DFT results

We ran r2SCAN+rVV10 on CuScTe2 (P3m1) and found that its largest principal effective mass of holes is 0.70 mₑ, its vertical energy spacing from the valence band edge to the next band below is 0.01 eV, its minimum interband spacing to the next-higher band over near-edge electron states is 1.10 eV, its smallest separation ΔE_min to the next band for near-edge hole states is 0.00 eV and its conduction-band complexity factor is 4.9.

We ran r2SCAN+rVV10 on molybdomenite (PbSeO3) and found that its largest principal effective mass of holes is 7.54 mₑ, its vertical energy spacing from the valence band edge to the next band below is 0.61 eV, its minimum interband spacing to the next-higher band over near-edge electron states is 0.43 eV and its smallest separation ΔE_min to the next band for near-edge hole states is 0.24 eV.